{"compound": "PbTiAlSnO6", "space_group": "Pm, monoclinic", "method": "HSE06", "remark": "doubtful: it includes the strain energy of another functional's geometry", "ΔH_mix relative to PbTi2SnO6 (Amm2) and PbAl2SnO6 (Amm2) [meV per atom]": 84.99}